Simulation summary

An O atom (bonded to 3 Ga; 3.14 Å from the defect) at an O vacancy (charge +2; the missing O was bonded to 3 Ga and 1 Zn; nearest metals Ga at 2.1 Å, Zn at 2.3 Å, Ga at 2.4 Å, Ga at 2.4 Å and Ga at 3.1 Å) in low-density a-InGaZnO4 (ρ = 5.53 g/cm³) was studied in LAK on r2SCAN geometries (remark: such values missed their lab check; a learned potential made the glass), where its C_Q (e²qQ/h) of ¹⁷O equals 5.22 MHz.